Simulation summary

GeSiB38As38 (P3), temperature: 300 / Boltzmann equation in r2SCAN / average phonon broadening relative to mode frequency at room temperature from the BTE with the r2SCAN functional 0.04 %